DFT results

optB88-vdW//rev-vdW-DF2 predicts that the reaction HCOOH* → HCOO* + H* on Mo(110) precovered with 2.9 (CH3)3CN per nm² (1.75 nm² cell) (remark: the same calculation in rev-vdW-DF2 missed its lab check on clean surfaces' barriers; the clean surface's cell may differ in width) has an E$_{TS}$(covered) − E$_{TS}$(clean), both relative to the gas phase of 0.20 eV.

r2SCAN+rVV10//rev-vdW-DF2 predicts that RhH(PF$_{3}$)$_{4}$* → RhH(PF$_{3}$)$_{3}$* + PF$_{3}$* on NH/Rh(111) (NH precoverage = 5.7 nm⁻²) (1.57 nm² cell) (remark: the same calculation in rev-vdW-DF2 missed its lab check on clean surfaces' barriers; the slab's lower magnetic state isn't used; it binds differently on the clean surface; the clean surface's value is doubtful) has an E$_{TS}$(covered) − E$_{TS}$(clean), both relative to the gas phase of 0.34 eV.

RPBE//rev-vdW-DF2 predicts that the elementary step (CH$_{3}$)$_{3}$CNH$_{2}$* ⟶ CH$_{3}$C(CH$_{2}$)(CH$_{3}$)NH$_{2}$* + H* on an Ir(111) surface precovered with hexafluoroacetylacetonate at 1.9 nm⁻² (1.61 nm² cell, hfac: hexafluoroacetylacetonate) (remark: the clean surface's cell may differ in width) has an E$_{TS}$(covered) − E$_{TS}$(clean), both relative to the gas phase of 0.53 eV.

RPBE//rev-vdW-DF2 predicts that HCHO* → CH$_{2}$* + O*, Ru(0001), 3.1 Me-amd nm⁻² precoverage (1.59 nm² cell, Me-amd: N,N'-dimethylacetamidinate) (remark: the clean surface's cell may differ in width) has an E$_{TS}$(covered) − E$_{TS}$(clean), both relative to the gas phase of 0.78 eV.